Calculated properties

gas-phase negative ion formation via e⁻ + MoOF4 → MoF4 + O⁻ by r²SCAN-D4//ωB97X-D3(BJ) (remark: not checked against measurements) -> Eth (thermochemical, 0 K) 4.82 eV
methylated amorphous SiO2 as a model for SiOCH, with 2.8 Si–CH3 nm⁻² and 1.4 OH nm⁻², reaction O-H* + SiH3(NSi2H6) → O-SiH3* + disilazane, in-plane cell area 1.45 nm² by ωB97M-V//r²SCAN+rVV10 (remark: not checked against measurements; one patch of a glass that a learned potential made; the slab may have a lower form) -> energy change of reaction from isolated reactants to adsorbed products -1.03 eV, reaction energy from the separated reactants to the separated products -0.59 eV, E_des of the gaseous product 0.43 eV
AlMgSi (Pnma, orthorhombic) by HSE06 (remark: not checked against measurements) -> ballistic-limit conductance per cross-sectional area, current crossing the (111) plane 0.562 ×10¹⁵ S/m², ⟨G/A⟩ in the ballistic limit, averaged over all plane normals 0.506 ×10¹⁵ S/m²
gaseous MoCl4(OEt), name: tetrachloro(ethoxo)molybdenum by binary-encounter-Bethe (BEB) theory on Hartree-Fock orbitals with an ωB97M-V threshold (remark: not checked against measurements; its ionization threshold is unsure; Hartree-Fock's electronic state may differ from DFT's) -> electron-impact ionization rate constant (Maxwellian EEDF, Te = 2 eV) 3.5e-16 m³/s, electron-impact ionization rate constant (Maxwellian EEDF, Te = 3 eV) 3.3e-15 m³/s, electron-impact ionization rate constant (Maxwellian EEDF, Te = 5 eV) 2.5e-14 m³/s, electron-impact ionization rate constant (Maxwellian EEDF, Te = 10 eV) 1.4e-13 m³/s
adsorbed N2 on bare Rh(111), molecularly adsorbed at 1.01 per nm² by rev-vdW-DF2 -> shortest adsorbate–surface N–Rh distance 1.93 Å
glassy Ga2O3, Ga atom (bonded to 4 O; 2.65 Å from the defect) at interstitial H (charge -1; as a hydroxyl; nearest metals Ga at 2.5 Å, Ga at 2.5 Å, Ga at 2.6 Å, Ga at 2.7 Å and Ga at 2.7 Å) by r2SCAN (remark: such values missed their lab check; a learned potential made the glass; metals trap two of the electrons, and in HSE06 such forms are almost never as stable as charge +1; includes a lasting rearrangement of the glass; the sign means little, as η is near 1) -> ⁷¹Ga quadrupolar coupling constant C_Q -12.1 MHz, asymmetry parameter of the nuclear quadrupole interaction 0.95
amorphous InGaZnO_x (In/Ga/Zn molar ratio 3/1/2), O atom (of a hydroxyl; neighbours Zn at 2.00 Å (which has 4 O), In at 2.21 Å (5 O), In at 2.27 Å (6 O); H at 0.971 Å; 0.97 Å from the defect) at interstitial H (charge +1; as a hydroxyl; nearest metals Zn at 2.2 Å, Ga at 2.5 Å, In at 2.6 Å, In at 2.9 Å and In at 2.9 Å) by r2SCAN (remark: such values missed their lab check; a learned potential made the glass) -> ¹⁷O NMR quadrupolar coupling parameter C_Q -6.58 MHz, asymmetry parameter of the nuclear quadrupole interaction 0.08
4H-silicon carbide, defect pair of a silicon antisite on the carbon site and a fluorine interstitial, 4H polytype, charge +1, Cs symmetry, local vibrational mode: the highest of 2, in a phonon gap by HSE06 at r²SCAN's lattice (remark: its lab check passed, but had no case like this) -> harmonic frequency ω 706 1/cm
Mo(110) (clean surface), methanesulfonic acid adsorbed, in-plane cell area 1.12 nm² by transition-state theory on r²SCAN+rVV10 (remark: a lower, reacted state exists) -> Arrhenius Ea for molecular desorption at 250 °C 1.17 eV, base-10 logarithm of the Arrhenius A factor for non-dissociative desorption in s⁻¹ at 250 °C 17.3, base-10 logarithm of the rate constant for desorption of the intact molecule in s⁻¹ at 150 °C 3.3, base-10 logarithm of the rate constant for desorption of the intact molecule in s⁻¹ at 250 °C 6.0, base-10 logarithm of the rate constant for desorption of the intact molecule in s⁻¹ at 350 °C 7.8, base-10 logarithm of the rate constant for desorption of the intact molecule in s⁻¹ at 450 °C 9.1
LaNi4Si (Cmmm, orthorhombic), structure optimized with r2SCAN, axes chosen so that b > a > c by r²SCAN+SOC + Boltzmann transport with a constant mean free path (remark: the same calculation in r2SCAN missed its lab check) -> ordinary Hall coefficient R0 at 295 K in a weak field parallel to a (negative for electron-like carriers) -0.736 ×10⁻¹⁰ m³/C, ordinary Hall coefficient R0 at 295 K in a weak field parallel to b (negative for electron-like carriers) 0.178 ×10⁻¹⁰ m³/C, initial slope dρ_H/dB of the ordinary Hall resistivity at 295 K for B ∥ c (negative if electron-like) -2.51 ×10⁻¹⁰ m³/C, directional mean of the ordinary Hall coefficient for ωcτ ≪ 1 at 295 K (RH < 0 for electrons) -1.02 ×10⁻¹⁰ m³/C
ScSi (Cmcm), interstitial Si by RPBE (remark: the same calculation in r2SCAN missed its lab check on diffusion in compounds; a lower path may exist) -> migration energy along the b axis 1.71 eV, Qb (formation plus migration), stoichiometric composition at 300 °C 4.75 eV
c-silicon, defect pair of a fluorine interstitial and an oxygen interstitial, charge 0, spin 1/2, about Cs symmetry, nucleus: O with 2 Si at 1.61 to 1.65 Å, part of the defect, 3.42 Å from the atom with the most spin by r²SCAN on HSE06 geometries (remark: this charge is never the stable one; in a test radical the isotropic part was over 25% off the all-electron value) -> ¹⁷O isotropic hyperfine coupling constant -3.04 MHz, ¹⁷O dipolar hyperfine coupling T (A∥ = a_iso + 2T) -0.46 MHz
gas-phase reaction NH3 + cyclo[NHSiH2NHSiH2] → NH2SiH2NHSiH2NH2, second reactant: a molecular model of a silazane ring of two Si; surface modeled: silicon nitride by transition-state theory with Eckart tunneling on CCSD(T)//ωB97X-D3(BJ) (remark: not checked against measurements; a structure keeps a stray imaginary mode) -> log10 of the bimolecular rate constant in cm³/(molecule·s) at 100 °C (high-pressure limit) -23.0, log10 of the bimolecular rate constant in cm³/(molecule·s) at 200 °C (high-pressure limit) -21.0, log10 of the bimolecular rate constant in cm³/(molecule·s) at 300 °C (high-pressure limit) -19.6, log10 of the bimolecular rate constant in cm³/(molecule·s) at 400 °C (high-pressure limit) -18.6
glassy InGaZnO4, In atom (bonded to 6 O; 3.55 Å from the defect) at an O vacancy holding one H (charge +1; as H on metal; the missing O was bonded to 2 In, 1 Ga and 1 Zn; nearest metals In at 2.0 Å, Zn at 2.1 Å, Ga at 2.2 Å, In at 2.8 Å and Zn at 3.2 Å) by LAK on r²SCAN geometries (remark: such values missed their lab check, which had only other elements; a learned potential made the glass) -> ¹¹⁵In quadrupole coupling C_Q (eQV_zz/h) -229 MHz
hydroxylated α-Al2O3(0001) with 15.3 bridging OH/nm², reaction O-H* + Zr(NMe2)4 → O-Zr(NMe2)3* + HNMe2 (first ligand exchange), in-plane supercell area 1.37 nm² by r²SCAN+rVV10 (remark: not checked against measurements) -> adsorption energy before reaction, E(adsorbed) − E(separated) -1.37 eV, reaction energy from separated reactants to separated products -2.11 eV, product-complex energy relative to the separated reactants (products adsorbed, not yet desorbed) -2.00 eV
adsorbed HfCl4 on clean TiN(100), molecularly adsorbed at 0.86 per nm² by rev-vdW-DF2 -> shortest adsorbate–surface Hf–N distance 2.03 Å
gas-phase dissociative electron attachment e⁻ + Al(MeCp) → Al⁻ + MeCp by CCSD(T)//ωB97X-D3(BJ) (remark: not checked against measurements) -> Eth (thermochemical, 0 K) 3.51 eV
hydrogenated amorphous silicon carbonitride (a-SiCN:H, 39 at.% H, Si36N22C28H54 cell), reaction Si-C + HCl → Si-Cl + H-C of one molecule with one Si-C bond, bond with the minimum transition-state energy among those sampled by r²SCAN on r²SCAN+rVV10 geometries (remark: barely checked against measurements; the glass is a bond-switching model; probably about 0.2 eV too low, to judge by coupled cluster on molecules; the molecule may have easier ways to react) -> Ea (from the molecule's lowest state next to the bond) 0.30 eV
β-Si3N4(0001) with 6.0 × 10¹⁴ cm⁻² OH and 6.0 × 10¹⁴ cm⁻² NH, reaction [C4H12NSi]* + Ru(tmm)(CO)3 → [C4H12NSi]Ru(tmm)(CO)2* + CO (Ru(tmm)(CO)3 = tricarbonyl(trimethylenemethane)ruthenium) at a full inhibitor layer of bis(dimethylamino)dimethylsilane (bound by SiMe2(NMe2)2 + H* → SiC4H12N* + C2H7N; 2.0 per nm²), less one molecule per cell,, in-plane cell area 1.50 nm² by ωB97M-V//r²SCAN+rVV10 (remark: not checked against measurements; the slab has a lower form) -> energy change of reaction from isolated reactants to adsorbed products 0.72 eV, reaction energy from the separated reactants to the separated products 0.73 eV
monoclinic Hf0.5Zr0.5O2 (P21/c) missing 3.12% of its O atoms, with the resulting vacancies uncompensated, fully relaxed Hf16Zr16O62 supercell, one special quasi-random structure by r²SCAN+rVV10 -> Q_Bader(Hf), mean 2.72 e, Q_Bader(Zr), mean 2.53 e, Q_Bader(O), mean -1.35 e
RuCp2 adsorbed on Ru(0001) precovered with 7.5 NH per nm², slab cell with a surface area of 1.59 nm² by rev-vdW-DF2 -> longest ruthenium-carbon bond length in the adsorbate 2.22 Å, r_max(C–C), adsorbate-internal bonds 1.44 Å
a-InGaO (In:Ga = 1:2), O atom (bonded to 2 In and 1 Ga; 3.66 Å from the defect) at an O vacancy (charge +2; the missing O was bonded to 2 In and 2 Ga; nearest metals In at 2.1 Å, Ga at 2.4 Å, Ga at 2.5 Å, In at 2.5 Å and Ga at 3.6 Å) by LAK on r²SCAN geometries (remark: such values missed their lab check; a learned potential made the glass) -> ¹⁷O NMR quadrupolar coupling parameter C_Q 3.36 MHz
cluster of 6 Mo atoms on Cu(100), most stable configuration found, no reaction with the surface by RPBE (remark: the same calculation in r2SCAN+rVV10 missed its lab check) -> −E_form per atom of the adsorbed cluster, relative to isolated adatoms (positive = stable) 1.93 eV, energy per atom above the bulk-metal reference 1.55 eV, per-atom atomisation energy of the adsorbed cluster into gas-phase atoms, leaving the clean slab 4.10 eV, energy cost of dividing into two surface-bound clusters with 4 and 2 atoms 1.51 eV, energy cost of dividing into two surface-bound clusters with 3 and 3 atoms 2.41 eV
TaSi2 (tantalum disilicide) (P6222, hexagonal), tantalum-site zinc, chemical-potential range limited by precipitation of the pure elements or by vacancies forming spontaneously, without other compounds as competing phases by r2SCAN (remark: not checked against measurements) -> solution energy of Zn under Ta-rich conditions, relative to bulk Zn 3.88 eV, solution energy of Zn under Si-rich conditions, relative to bulk Zn 2.50 eV